Simulation summary

compound	case	functional	remark	dissociation energy (T = 0 K) [eV]
gas-phase dissociation CH2FCH=CH2⁻ (in loosely held pieces) → CH2FCCH2 + H⁻	parent molecule: 3-fluoropropene	ωB97M-V//ωB97X-D3(BJ)	not checked against measurements; the ion is at best metastable	3.64
gas-phase dissociation SnMe3(O2CH)⁺ → SnMe2(O2CH)⁺ + CH3	-	ωB97M-V//ωB97X-D3(BJ)	not checked against measurements	0.52
gas-phase fragmentation of precursor ion [GeCl₄(NH₃)]⁻ (a loose complex) to product ion [GeCl₄]⁻ by neutral loss of NH₃	-	ωB97M-V//ωB97X-D3(BJ)	not checked against measurements	0.24
dissociation of TaH⁺ in vacuum into a neutral tantalum atom and a singly charged hydrogen cation	-	ωB97M-V//ωB97X-D3(BJ)	not checked against measurements; includes a large, rough spin-orbit shift; an atom's spin-orbit lowering may be too small	8.45